Calculations on MnP-type WP (#62) (shear strain of +3.6% between the [001] and [100] directions) with r2SCAN yield a ⟨dNN⟩ of 2.450 angstrom, a minimum first-shell coordination distance d_min of W of 2.424 angstrom and a longest W–neighbour distance in the first coordination sphere of 2.588 angstrom. Calculations on Pt4Ag2InGa (P4/mmm) (-2% biaxial strain in the (001) plane) with PET-MAD-S 1.6 (machine-learned potential) yield an atomic volume of 15.9 A^3/atom. Calculations on intermetallic Nb3In (#123) with RPA@r2SCAN yield an enthalpy of formation of -0.07 eV per atom. Calculations on Ta3Nb2CrC6 (tantalum niobium chromium carbide) (#156) (-4.5% uniaxial strain parallel to [1-100]) with LDA yield a total magnetic moment per atom of 0.11 μB per atom.